Calculated properties

Cu2Al3 (P-3m1), randomly placed Cu vacancies, 6.0 per 100 lattice sites, or 15% of the Cu sites; PBEsol; typical dNN(Cu–Cu) 2.74 angstrom; typical separation of Cu from its nearest Al neighbour 2.45 angstrom; typical dNN(Al–Al) 2.75 angstrom